Calculated properties

## monoclinic Al3 As2 O12 P1 in C2, monoclinic
MACE-MPA-0+D3(BJ) (machine-learned potential) results
shear modulus (Hill average): 28.58 GPa
Young's modulus (Hill average): 66.43 GPa
highest zone-centre vibration of the computed cell: 1145 cm⁻¹
energy of mixing from AlAsO4 and AlPO4 in the P3121 structure: 0.034 meV/atom
Poisson's ratio (Hill average): 0.162
longitudinal speed of sound in a polycrystal: 4.803 km/s

## orthorhombic GaAl₂P₃ (gallium aluminum phosphide) in Imm2, orthorhombic
PBE+D3 results
shear modulus (Hill average): 47.51 GPa
Young's modulus (Hill average): 120.1 GPa

## monoclinic Pt1 S2 Se4 Sn2 in Cm, monoclinic
PET-OMAD-S+D3(BJ) (machine-learned potential) results
shear modulus (Hill average): 28.87 GPa
Young's modulus (Hill average): 73.63 GPa
Poisson's ratio (Hill average): 0.275

## orthorhombic calcium zirconate (CaZrO₃) in Imma, orthorhombic
SevenNet-l3i5 (machine-learned potential) results
shear modulus (Hill average): 80.36 GPa
Young's modulus (Hill average): 205.1 GPa
highest zone-centre vibration of the computed cell: 763.6 cm⁻¹
Poisson's ratio (Hill average): 0.276
longitudinal speed of sound in a polycrystal: 7.691 km/s
transverse speed of sound in a polycrystal: 4.276 km/s
experiment: CaZrO3 (Pnma): Young's modulus = 180 GPa (ceramic)

## YGaAlN3 in P21
SevenNet-0 (machine-learned potential) results
shear modulus (Hill average): 60.61 GPa
Young's modulus (Hill average): 160.0 GPa

## monoclinic InAlO₃ (indium aluminum oxide) in Cc, monoclinic
MACE-MPA-0 (machine-learned potential) results
shear modulus (Hill average): 38.46 GPa
Young's modulus (Hill average): 99.92 GPa
Poisson's ratio (Hill average): 0.299
longitudinal speed of sound in a polycrystal: 5.747 km/s
transverse speed of sound in a polycrystal: 3.078 km/s
elastic Debye temperature: 410.3 K

## orthorhombic Bi2 Ca12 O3 P1 Sb3 in Fmm2, orthorhombic
SevenNet-0+D3(BJ) (machine-learned potential) results
shear modulus (Hill average): 20.97 GPa
Young's modulus (Hill average): 54.92 GPa
highest zone-centre vibration of the computed cell: 362.8 cm⁻¹
energy of mixing from Ca4BiSbO and Ca4PSbO in the I4mm structure: -1.002 meV/atom

## orthorhombic K₂LiAs (potassium lithium arsenide) in Cmcm, orthorhombic
GGA-PBE results
shear modulus (Hill average): 8.73 GPa
Young's modulus (Hill average): 22.24 GPa